Simulation summary

[GGA-PBEsol] NbOI2-structured monolayer NbOBr2, polar mode amplitude set to zero at the polar-phase cell parameters, biaxial strain +1% (remark: not checked against measurements): energy difference ΔE (this structure minus the polar one) = 58.72 meV per 8-atom cell
[r²SCAN] single layer of NbOI2-type NbOI2, at +2% strain along the metal-oxygen chain axis with the other axis held, in a form with no polar shift, on the polar form's lattice (remark: not checked against measurements): energy difference ΔE (this structure minus the polar one) = 193.88 meV per 8-atom cell
[GGA-PBEsol] NbOI2-structured monolayer NbOCl2, polar mode amplitude set to zero at the polar-phase cell parameters, biaxial strain +4% (remark: not checked against measurements): energy difference ΔE (this structure minus the polar one) = 337.24 meV per 8-atom cell